{"compound": "HfTiN2", "space_group": "P4/mmm", "system": "(110) surface, 6.5 Å film", "method": "r2SCAN", "remark": "doubtful: it includes the strain energy of another functional's geometry", "surface energy γ [J m⁻²]": 1.51}
{"compound": "ScGaO3", "space_group": "C2/m, no. 12", "method": "MACE-MPA-0 (machine-learned potential)", "Voigt–Reuss–Hill shear modulus [GPa]": 68.01, "isotropic Young's modulus in the Voigt–Reuss–Hill (VRH) scheme [GPa]": 177.0, "Hill-averaged Poisson ratio": 0.301, "vL (polycrystal) [km s⁻¹]": 7.329, "polycrystalline shear wave velocity [km s⁻¹]": 3.908, "elastic-constant Debye temperature TD [K]": 565.7}
{"compound": "CaZn3Cu2", "space_group": "P6/mmm, no. 191", "method": "PBEsol", "volume per atom [A^3/atom]": 15.9}
{"compound": "WGeSi", "space_group": "I4mm, no. 107", "method": "PBE", "length of lattice vector a [angstrom]": 3.287, "lattice constant c [angstrom]": 8.083, "calculated density [g/cc]": 10.82, "average nearest-neighbor distance [angstrom]": 2.649, "shortest interatomic distance [angstrom]": 2.647}